Simulation summary

Crystal & Space group & Case & measured & Method & Remark & Result \\
\hline
Cd₄SSe₂Te & I-4 & - & - & DFT (PBEsol) & - & B0 51 GPa \\
ordered Si₀.₅Ge₀.₅ & P-6m2 & at p = 1.5 GPa & - & DFT (LDA) & - & cell volume per atom 20.6 Å³/atom \\
Mg₂Pb₂S₃Se & R3m & - & - & hybrid DFT (HSE06) & - & calculated direct band gap 1.972 eV \\
ZrO₂ & P4₂/nmc & - & thermal conductivity 2.3 W/(m K) (TZP ceramic), thermal conductivity 2.5 W/(m K) (tetragonal, ceramic, 293 K, Y2O3-stabilised (Y-TZP)) & PET-MAD-S 1.6+D3(BJ) (machine-learned potential) & - & κl,avg (300 K) 5.785 W m-1 K-1; phonon thermal conductivity perpendicular to the c-axis at 300 K 6.596 W m-1 K-1; κL along the c axis at 300 K 4.162 W m-1 K-1; isotopically pure lattice thermal conductivity κ_pure at 300 K, averaged over x, y and z 5.809 W m-1 K-1 \\
YAu₅ & P4/mmm & - & - & DFT (r2SCAN) & - & density of electronic states g(E) within roughly 0.2 eV on either side of the Fermi level 0.300 states/eV per atom; isotropically averaged Drude plasma energy 5.769 eV; intraband plasma energy for polarisation parallel to the basal plane 5.762 eV; unscreened plasma frequency along c 5.785 eV; directionally averaged resistivity–mean free path product 13.47 10⁻¹⁶ Ω m²; basal-plane ρλ 13.98 10⁻¹⁶ Ω m² \\
CdSiPSb & I2₁2₁2₁ & - & - & DFT (PBEsol) & - & lowest q = 0 optical phonon frequency ν_opt (minus sign if imaginary) 43.03 cm⁻¹ \\
CaNiAgSi₂ & I-4m2 & - & - & HSE12s & without LO-TO splitting & highest Γ-point phonon frequency 389 cm⁻¹ \\
BaSn₂S₃ & P-3m1 & - & - & DFT (PBEsol) & - & CBM effective mass 0.22 mₑ \\